TlIn2NpBr6 (R3) by r2SCAN+rVV10 → sizes of spin moments (with spin-orbit coupling, Np) 3.62 μB, net spin moment (with spin-orbit coupling) 3.88 μB per formula unit
Cm3AsSe2 (Immm) by r2SCAN+rVV10 → sizes of spin moments (with spin-orbit coupling, Cm) 6.59 μB
ScTi2W (P4/mmm) by r²SCAN → sizes of spin moments (with spin-orbit coupling, Sc) 0.48 μB, sizes of spin moments (with spin-orbit coupling, Ti) 0.36 μB, sizes of spin moments (with spin-orbit coupling, W) 0.18 μB, net spin moment (with spin-orbit coupling) 1.58 μB per formula unit
MnPdIrO6 (P-31c) by r2SCAN+U → sizes of spin moments (with spin-orbit coupling, Mn) 3.84 μB, sizes of spin moments (with spin-orbit coupling, Ir) 0.80 μB, sizes of spin moments (with spin-orbit coupling, O) 0.16 μB, net spin moment (with spin-orbit coupling) 2.18 μB per formula unit
Ta3VRu (C2/m) by r²SCAN → sizes of spin moments (with spin-orbit coupling, V) 0.20 μB
Fr2NpS3 (C2/c) by r2SCAN+rVV10 → sizes of spin moments (with spin-orbit coupling, Np) 2.66 μB, net spin moment (with spin-orbit coupling) 2.87 μB per formula unit
Sr2Pb2GdCu3O8 (P4/mmm) by r2SCAN+U → sizes of spin moments (with spin-orbit coupling, Gd) 6.86 μB
YSc6Hf2 (P-6m2) by r²SCAN → sizes of spin moments (with spin-orbit coupling, Y) 0.31 μB, net spin moment (with spin-orbit coupling) 0.66 μB per formula unit
SrNpO3 (Imma) by r2SCAN+U → sizes of spin moments (with spin-orbit coupling, Np) 2.47 μB
CsCrSnS4 (Pm) by r2SCAN+rVV10 → sizes of spin moments (with spin-orbit coupling, Cr) 2.77 μB
Ti8VBi2 (C2/m) by r²SCAN → sizes of spin moments (with spin-orbit coupling, V) 0.88 μB
CmFeAsO (P4/nmm) by r²SCAN → sizes of spin moments (with spin-orbit coupling, Cm) 6.14 μB, sizes of spin moments (with spin-orbit coupling, Fe) 2.86 μB
NiNb2Te2O10 (P-1) by r2SCAN+U → sizes of spin moments (with spin-orbit coupling, Ni) 1.72 μB
Li2GdIO6 (R-3) by r²SCAN → sizes of spin moments (with spin-orbit coupling, Gd) 6.83 μB, net spin moment (with spin-orbit coupling) 6.97 μB per formula unit
CmSb3O9 (Cmcm) by r²SCAN → sizes of spin moments (with spin-orbit coupling, Cm) 6.32 μB
AcTcPO (P4/nmm) by r²SCAN → sizes of spin moments (with spin-orbit coupling, Tc) 0.32 μB, net spin moment (with spin-orbit coupling) 0.42 μB per formula unit
AgMnIrO6 (P-31c) by r²SCAN → sizes of spin moments (with spin-orbit coupling, Mn) 2.39 μB, sizes of spin moments (with spin-orbit coupling, Ir) 0.59 μB, net spin moment (with spin-orbit coupling) 1.22 μB per formula unit
Na2LiUCl6 (R3) by r2SCAN+U → sizes of spin moments (with spin-orbit coupling, U) 2.61 μB, net spin moment (with spin-orbit coupling) 2.90 μB per formula unit
SrRhPdSb2 (P4/nmm) by r²SCAN → sizes of spin moments (with spin-orbit coupling, Rh) 0.37 μB
Cs3NpSb2Te6 (C2/m) by r2SCAN+rVV10 → sizes of spin moments (with spin-orbit coupling, Np) 3.71 μB
Fr2LiYbCl6 (Fm-3m) by r2SCAN+rVV10 → sizes of spin moments (with spin-orbit coupling, Yb) 0.81 μB, net spin moment (with spin-orbit coupling) 0.91 μB per formula unit
Ca4CeNp3N8 (R-3m) by r²SCAN → sizes of spin moments (with spin-orbit coupling, Ce) 0.28 μB, sizes of spin moments (with spin-orbit coupling, Np) 2.44 μB, net spin moment (with spin-orbit coupling) 8.57 μB per formula unit
SrTcTeO6 (P312) by r²SCAN → sizes of spin moments (with spin-orbit coupling, Tc) 1.68 μB
Nb3VTe8 (R-3m) by r2SCAN+rVV10 → sizes of spin moments (with spin-orbit coupling, V) 1.98 μB